When intermediate 1 in the scission of the Si-Ge bond of SiGe (cluster model Si(GeH3)F2-GeH3) by HF in an aqueous medium (3 further explicit waters, etchant at 1 mol/L, associative path; at this point: adduct) is calculated with B3LYP-D4/C-PCM, the length of the Si–Ge bond to the leaving group is 2.400 Å.
When a gallium–oxygen divacancy in beta-gallium oxide (most favourable atomic arrangement for each defect charge) is calculated with HSE06 hybrid DFT (remark: the supercell may bias an open shell's anisotropy; not checked against measurements), the lowest principal elastic dipole moment at charge 0 (positive sign: defect expands the lattice) is -9.2 eV, the intermediate eigenvalue of the elastic dipole tensor in charge state 0 (positive for lattice expansion) is -5.7 eV and the largest eigenvalue of the defect force-dipole tensor at charge 0 (positive when the defect expands the lattice) is 3.1 eV.
When the reaction O-H* + Hf(NMe2)4 → O-Hf(NMe2)3* + HNMe2 (Hf(NMe2)4 = tetrakis(dimethylamido)hafnium) at a full inhibitor layer of methanesulfonic acid (bound by MeSO3H + OH* → CH3SO3* + H2O; 4.2 per nm²), less one molecule per cell, on a-HfO2 (6.7 OH/nm²) (1.19 nm² supercell, gas pressure 10 Pa) is calculated with transition-state theory on ωB97M-V//r2SCAN+rVV10 (remark: not checked against measurements; an unconfirmed saddle; one patch of a glass that a learned potential made; the reference layer relaxed to a lower form; with estimated vibrations), the activation energy of the reaction from the adsorbed state, from the local Arrhenius slope at 250 °C is 0.28 eV, the decadic logarithm of the rate coefficient in s⁻¹ for reaction out of the adsorbed state at 250 °C is 5.2, the decadic logarithm of the reverse reaction rate constant, k in s⁻¹, at 250 °C is 11.9 and the log10 of the reaction probability at 250 °C is -5.3.
When the aqueous cleavage of the In-O bond of In(OH)2(H2O)-OIn(OH)2(H2O) (a cluster model of In2O3) by NH3 (3 further explicit waters, etchant at 1 mol/L, a path on which the metal first binds the new group) is calculated with ωB97M-V/C-PCM//B3LYP-D4 (remark: this method missed its lab check; includes the metal's uptake of water; the metal may hold too few waters; forms with a further bridge, which can be much lower, were left out), the complexation free energy at 25 °C (reactant complex minus separated reactants) is -61.8 kJ/mol, the free energy of the In–N bond-forming transition state TS1 relative to the isolated reactants at 25 °C is -38.0 kJ/mol, the Gibbs energy with respect to the infinitely separated reactants of the intermediate with the bond intact and a new group other than water coordinated to the metal at 25 °C is -95.8 kJ/mol, the free energy of the second transition state (In–O bond breaking) relative to the isolated reactants at 25 °C is -48.0 kJ/mol and the G(product complex) − G(separated reactants) at 25 °C is -52.5 kJ/mol.
When interstitial fluorine in amorphous gallium zinc oxide (Ga:Zn = 1:5) (site of a threefold-coordinated fluoride anion at charge -1, F–Zn distances of 2.01, 2.09 and 2.14 Å, Fermi energy at the conduction band edge, with respect to ½F2) is calculated with HISS (remark: a learned potential made the glass; not checked against measurements; one site in one model), the E_form, charge state -1 is -4.01 eV.
When a near-interface As vacancy at Al2O3 on cation-terminated In0.5Ga0.5As(001) (in In0.5Ga0.5As, 7.9 Å from Al2O3/In0.5Ga0.5As interface 2, lower cation-terminated In0.5Ga0.5As(001) face, site coordinated by 2 Ga and 2 In) is calculated with HSE06 hybrid DFT (remark: one site in one model; one charge is only metastable; this method missed its lab check; includes rebonding), the Franck–Condon (vertical) charge transition level, +2 → +1, above the In0.5Ga0.5As valence band edge is 0.15 eV, the E_rel (q: +2 → +1, after the vertical transition) is 0.74 eV and the ΔQ = (Σ m_i ΔR_i²)^½ between charge states +2 and +1 is 8.8 amu^½ Å.
We ran r2SCAN meta-GGA on a Zn atom (bonded to 4 O; 3.47 Å from the defect) at an O vacancy holding two H (charge 0; as two H on metals; the missing O was bonded to 2 In, 1 Ga and 1 Zn; nearest metals Zn at 2.0 Å, Ga at 2.4 Å, In at 2.5 Å, In at 2.5 Å and Ga at 3.3 Å) in low-density a-InGaZnO4 (ρ = 4.75 g/cm³) (remark: not checked against measurements; a learned potential made the glass; with the core hole its sign may differ) and found that its initial-state Zn 1s binding energy relative to the average for zinc in the defect-free film is -0.34 eV and its Zn 1s BE shift (initial state only, same atom, defective minus pristine) is 0.01 eV.
We ran r2SCAN+rVV10 on Sc-doped wurtzite GaN with Sc on 50% of cation sites, confined to alternate (0001) planes (fully relaxed Ga24Sc24N48 supercell) and found that its V per cation is 25.60 Å3, its unit-cell c/a ratio is 1.556 and its mean wurtzite internal parameter u is 0.3899.
When a shorted capacitor of wurtzite GaN (0001) between N-ended MoN(0001) electrodes (8 cation planes thick, NiAs-type MoN strained to fit the film, abrupt single-domain model, planes counted from the interface that the polarization points away from) is calculated with r2SCAN+rVV10 (remark: not checked against measurements; an electrode reconstructed), the local cation–anion polar displacement normal to the interface at cation plane 7 is 0.67 Å and the local cation–anion polar displacement normal to the interface at cation plane 8 is 0.69 Å.
When substitutional F in cubic diamond (carbon) (charge +2, spin 1/2, about C3v symmetry, nucleus: C with 4 C at 1.53 to 1.55 Å, 2.53 Å from the atom with the most spin, mean of 3 alike, the lower in isotropic coupling's size of 2 such) is calculated with r2SCAN on HSE06 geometries, the local spin population from Voronoi analysis is 0.005 electrons.
We ran r2SCAN+rVV10 on a free-standing (111) film of 8 cation layers cut from polar orthorhombic (Pca21) ZrO2 (polar axis c, in-plane lattice relaxed, with areas as cut, bare) (remark: not checked against measurements) and found that its average bond length in cation layer 7 from the positive polar surface is 2.136 Å and its average bond length in cation layer 8 from the positive polar surface is 2.119 Å.
We ran r2SCAN+rVV10 on one CO2 molecule in phosphosilicate glass with one P to eight Si (modelled as Si32P4O74) (at one cell's bottleneck, in a ring of 8 Si, 2 P and 10 O atoms, centred 2.21 Å from the nearest atom of the undisturbed glass, closest contact C to O 2.60 Å, at the transition state) (remark: the glass is a bond-switching model) and found that its harmonic wavenumber ν̃ of the 7th highest guest mode in a rigid glass matrix is 170 1/cm and its harmonic wavenumber ν̃ of the 8th highest guest mode in a rigid glass matrix is 150 1/cm.
We ran r2SCAN-D4/SMD//B3LYP-D4 with no outer waters on the aqueous equilibrium [La(H2O)9]³⁺ + C2H6O7P2²⁻ ⇌ [La(C2H6O7P2)(H2O)6]⁺ + 3 H2O (ligand, in any protonation state: 1-hydroxyethane-1,1-diphosphonate) (remark: the same calculation in ωB97M-V/SMD missed its lab check; the method's mean absolute error on like measurements is 8.8 log units) and found that its log10 of the stability constant at 25 °C is 13.2.
We ran HSE06 on r2SCAN geometries on an O atom (bonded to 4 In; 3.10 Å from the defect) at interstitial H (charge -1; as a hydroxyl; nearest metals In at 2.6 Å, In at 2.7 Å, In at 2.7 Å, In at 2.8 Å and In at 2.9 Å) in non-crystalline In2O3 (remark: such values missed their lab check; a learned potential made the glass; it may ionize in a larger cell; metals trap two of the electrons, and in HSE06 such forms are almost never as stable as charge +1) and found that its ¹⁷O NMR quadrupolar coupling parameter C_Q is 3.60 MHz.
When the decomposition of surface-bound CHNH2 to surface-bound NH2 and CH on silicon-terminated tetragonal MoSi2(112) is calculated with rev-vdW-DF2 (remark: the surface itself rearranges), the breaking C-N bond distance at the TS is 2.04 Å, the absolute value of the transition-state imaginary frequency, frozen slab is 406 1/cm, the Bader charge on the adsorbate in the transition state (net) is -1.72 e and the ΔE_ZPE‡ for the forward reaction is -0.06 eV.
We ran harmonic transition-state theory on rev-vdW-DF2 on the reaction N2* → 2 N* on Mo/N-terminated β-Mo2N(001) (remark: this method missed its lab check on barriers; the barrier may be too low, as DFT didn't follow the whole path) and found that its log10 k_fwd (s⁻¹) at 200 °C is -2.0, its log10 k_fwd (s⁻¹) at 300 °C is 0.7, its log10 k_fwd (s⁻¹) at 400 °C is 2.6, its log10 of the reverse rate constant in s⁻¹ at 300 °C, per site at unit coverages is -10.5 and its log10 γ at 300 °C, γ = reaction probability per gas-surface collision is -3.7.
When a C atom (in C4H12NO3Si; bonded to 3 H and Si) of the adsorbed product of the step O-SiMe2(NMe2)* + O3 → O-SiMe(NMe2)(CH2-OOOH)* (earlier: SiMe2(NMe2)2 binds at O-H and loses NMe2 as HNMe2) on α-cristobalite SiO2(101) with 4.9 Q³ silanols/nm² (θ = 0.61 nm⁻²) is calculated with HSE06 ΔSCF on r2SCAN+rVV10 geometries (remark: its lab check passed, but had no case like this; the product may have lower forms), the C 1s core-level binding energy (CLBE, from the surface's pre-adsorption vacuum level, aligned to one measured peak) is 290.16 eV.
When an O₂Si-back-bonded Si dangling bond near the SiO2/Si(111) interface (1.4 Å into the amorphous SiO2 from interface 1, total charge 0, reaction: Si• + NH3 → Si-NH2 + H) is calculated with r2SCAN meta-GGA (remark: one path at one site in one model; the released atom ends up bonded, not free; an end point may not be fully relaxed; more than one step, with one saddle converged; not checked against measurements), the relative energy of the transition state (zero: separated neutral dangling bond and NH3 gas molecule) is 0.13 eV.
When an O atom (bonded to 3 In and 1 Zn; 3.87 Å from the defect) at interstitial H (charge +1; as a hydroxyl; nearest metals In at 2.6 Å, Ga at 2.6 Å, In at 2.8 Å, In at 3.1 Å and In at 3.1 Å) in amorphous InGaZnO_x (In/Ga/Zn molar ratio 3/2/1) is calculated with r2SCAN meta-GGA (remark: such values missed their lab check; a learned potential made the glass; includes a lasting rearrangement of the glass), the ¹⁷O NMR quadrupolar coupling parameter C_Q is 1.87 MHz and the η_Q is 0.56.
When the reaction CuCl* → Cu* + Cl* on Al-terminated θ-CuAl2(001) precovered with 4.1 CH3 per nm² (1.46 nm² cell) is calculated with harmonic transition-state theory on r2SCAN+rVV10//rev-vdW-DF2 (remark: the same calculation in rev-vdW-DF2 missed its lab check on clean surfaces' barriers; the surface itself rearranges; an adsorbed state may be short-lived; it may split as it lands; no saddle, as the path falls straight to the products), the log10 k_fwd (s⁻¹) at 200 °C is 10.9, the log10 k_fwd (s⁻¹) at 300 °C is 11.2 and the log10 k_fwd (s⁻¹) at 400 °C is 11.4.
We ran r2SCAN-D4//ωB97X-D3(BJ) on the gas-phase dissociative ionization e⁻ + LuO → Lu + O⁺ + 2 e⁻ (remark: not checked against measurements; includes a large, rough spin-orbit shift; an atom's spin-orbit lowering may be too small) and found that its thermochemical threshold at 0 K is 20.80 eV.
We ran HSE06 on r2SCAN geometries on SnO2:Ta (P42/mnm, 4.17% of the Sn sublattice, [Ta] = 1.1×10²¹ cm⁻³) (periodic charge-neutral doping, pristine r2SCAN lattice constants, SOC not included) (remark: not checked against measurements) and found that its free electrons per dopant is 1 and its computed E_C − E_V of the undoped host is 2.828 eV.
We ran HSE06 hybrid DFT on O on N's site next to P on Si's site in β-Si3N4 (space group P63/m) (charge -1, spin 1/2, on the N site with 3 Si at a mean 1.73 Å, about C1 symmetry, nucleus: N with 3 Si at 1.72 to 1.74 Å, 3.03 Å from the atom with the most spin) (remark: this charge is never the stable one) and found that its spin-up minus spin-down p occupation in the atom's PAW sphere is 0.020 electrons.
We ran r2SCAN + SOC + Boltzmann transport with a constant mean free path on O4Pd2Y (space group I41/a) (geometry optimized at the r²SCAN level) (remark: not checked against measurements) and found that its transverse Lorentz-force magnetoresistance Δρ/ρ (mean over three axes, B × MFP = 100 T nm) is 0.71 %, its transverse Lorentz-force magnetoresistance Δρ/ρ (mean over three axes, B × MFP = 1000 T nm) is 27 %, its orbital LMR at B × MFP = 100 T nm (mean of three axes) is 0.54 % and its orbital LMR at B × MFP = 1000 T nm (mean of three axes) is 16 %.